{"formula": "Ba2HfS4", "sg": "#55", "xc": "DFT-LDA", "electron effective mass [m_e]": 0.48}
{"formula": "Cd2Mg5S4Se3", "sg": "#160", "xc": "optPBE-vdW", "electron effective mass [m_e]": 0.20}
{"formula": "SnF4", "sg": "C2/c", "case": "at 4 GPa", "xc": "HISS", "electron effective mass [m_e]": 0.53}
{"formula": "ordered Si0.5Ge0.5O2", "sg": "#82", "case": "+3.6% shear strain between [100] and [001]", "xc": "GGA-PBEsol", "electron effective mass [m_e]": 0.55}